zinc at the coincidence-lattice interface of rhodium (111) with the titanium-terminated (111) face of TiN, most stable site, solute coverage 1 atom per 1.00 nm², 16:13 coincidence cell, 13.9° rotation, TiN strained -0.4% and -0.4% / DFT (r2SCAN) (remark: an idealized interface, with no sites tried inside the TiN) / distance from the Zn solute to the nearest Rh atom: 2.66 Å / Q_Bader(Zn solute): 0.49 e / m_Hirshfeld of the Zn solute: 0.00 Bohr magnetons / V_Vor(Zn solute): 14.0 Å^3